{"formula": "Rh8ZnGeSi2", "sg": "Pm", "xc": "PBEsol", "intrinsic resistivity at 300 K [μΩ·cm]": 48.8}
{"formula": "Na2ZnPbSn4", "sg": "Cc", "case": "temperature: 600, bands: hse06, carriers: holes, doping: 19", "xc": "AMSET without the carriers' screening of phonons (r2SCAN's bands fitted to HSE06's, with spin-orbit coupling)", "Fröhlich scattering rate for holes in the pristine material at 600 K [per ps]": 16.4, "p-type Seebeck coefficient S (10¹⁹ cm⁻³, 600 K, AMSET) [uV/K]": 375}
{"formula": "Na2SbAsSeS3", "sg": "P1", "xc": "r2SCAN+rVV10", "shear modulus G [GPa]": 12, "Young's modulus (Y) [GPa]": 30}
{"formula": "MgSnSbAs", "sg": "I212121", "xc": "HSE06", "theoretical electronic band gap [eV]": 0.91}
{"formula": "Sr3AgCu2O6", "sg": "Cmcm", "case": "gap: own, wavelength: 589, thickness: 50", "xc": "r2SCAN+U with independent particles and r2SCAN+U's gap, at long wavelengths", "zero-frequency IPA refractive index n(0)": 2.71, "long-wavelength birefringence in the independent-particle approximation": 1.637}
{"formula": "YbMg5Pd", "sg": "Cmcm", "xc": "r2SCAN", "theoretical density [g cm⁻³]": 4.27, "cohesive energy [eV per atom]": 2.40, "DOS(EF) [per eV per atom]": 0.583}
{"formula": "Rb3CuO2F2", "sg": "Immm", "case": "(1 0 5) surface plane", "xc": "r2SCAN", "surface formation energy [J/m2]": 0.31}
{"formula": "AgCuHgZnBr6", "sg": "C2", "xc": "r2SCAN+rVV10", "shear modulus G [GPa]": 6, "Young's modulus (Y) [GPa]": 15}
{"formula": "Cs3Cu5O4", "sg": "C2/m", "xc": "PBEsol", "magnetic moment per atom [μ_B/atom]": 0.00}
{"formula": "Y2AlTeSeBr3Cl2", "sg": "C2/c", "xc": "r2SCAN", "ΔEf [eV per atom]": -1.90}
{"formula": "MnNi4Ga2Al", "sg": "R-3m", "xc": "r2SCAN", "V/N [A^3/atom]": 11.9}
{"formula": "RbLi2I3", "sg": "Imm2", "xc": "r2SCAN", "r2SCAN electronic dielectric constant": 3.12}
{"formula": "Cu4TiSe4", "sg": "R3m", "case": "temperature: 300, bands: hse06, carriers: electrons, doping: 19", "xc": "perturbation theory (r2SCAN)", "optical dielectric constant (AMSET input)": 10.5}
{"formula": "Sc2NH2", "sg": "P-3m1", "xc": "r2SCAN", "bulk modulus B [GPa]": 144}
{"formula": "HgGe5Si2SbAs", "sg": "Imm2", "xc": "HSEsol", "ΔEf [eV per atom]": 0.06}
{"formula": "HfSeS2", "sg": "P21/m", "xc": "r2SCAN+rVV10", "shear modulus G [GPa]": 28, "Young's modulus (Y) [GPa]": 70}
{"formula": "MnCu7", "sg": "Fm-3m", "xc": "r2SCAN", "V/N [A^3/atom]": 11.9}
{"formula": "Y6Al2N", "sg": "Fm-3m", "case": "(1 0 0) surface plane", "xc": "r2SCAN", "surface formation energy [J/m2]": 1.06}
{"formula": "Nb2Mo2C3", "sg": "C2/m", "xc": "r2SCAN", "magnetic moment per atom [μ_B/atom]": 0.00}
{"formula": "Na2MgCrO4", "sg": "Pc", "xc": "r2SCAN+U", "maximum longitudinal piezoelectric constant e33 [C/m²]": 1.03, "maximum longitudinal piezoelectric strain coefficient [pC/N]": 24.7, "largest shear piezoelectric strain constant [pC/N]": 32.8, "hydrostatic piezoelectric charge coefficient [pC/N]": 6.1, "maximum effective transverse piezoelectric coefficient e31,f [C/m²]": 1.26}
{"formula": "PtGaIrTeS2", "sg": "P21", "xc": "HSE06", "magnetic moment per atom [μ_B/atom]": 0.00}
{"formula": "BiB2S4", "sg": "P4/nnc", "xc": "r2SCAN", "V/N [A^3/atom]": 19.8}
{"formula": "HfTa2O6", "sg": "P42/mnm", "xc": "r2SCAN", "bulk modulus B [GPa]": 253}
{"formula": "ScHf2N3", "sg": "P-3m1", "xc": "r2SCAN", "intrinsic resistivity at 300 K [μΩ·cm]": 14.4}
{"formula": "BaZn4Sc2O8", "sg": "P2/m", "xc": "HSE06", "theoretical electronic band gap [eV]": 3.93}
{"formula": "YbFe3NiSb12", "sg": "R-3", "xc": "r2SCAN", "remark": "with spin-orbit coupling", "energy above the convex hull of competing phases [meV/atom]": 42}
{"formula": "BaZnSnWO6", "sg": "R3m", "xc": "derived from HSE06, and from the Bethe-Salpeter equation (on r2SCAN's bands, from G0W0's gap), with any spin-orbit correction", "first bright exciton energy with spin-orbit correction [eV]": 3.48}
{"formula": "CaAlGeCl7", "sg": "P3", "xc": "r2SCAN+rVV10", "magnetic moment per atom [μ_B/atom]": 0.00}
{"formula": "Ca2C3", "sg": "I-43d", "xc": "r2SCAN", "daylight transmittance at a film thickness of 10 nm [%]": 89, "−ε1/ε2 at 633 nm": 0.88, "reflectivity at 633 nm [%]": 54, "variation of reflectance R with polarisation at 633 nm [points]": 0}
{"formula": "CuAgAsP3", "sg": "P21/c", "case": "temperature: 600, bands: hse06, carriers: electrons, doping: 19", "xc": "strained cells' levels (r2SCAN, without spin-orbit coupling)", "CBM deformation potential E_def [eV]": 2.2}
{"formula": "KBa2Bi2O7", "sg": "I4/mmm", "case": "(0 0 1) surface plane", "xc": "r2SCAN", "surface formation energy [J/m2]": 0.53}
{"formula": "Ge4Te5", "sg": "P-3m1", "case": "nonmagnetic calculation", "xc": "r2SCAN+rVV10", "V/N [A^3/atom]": 27.2}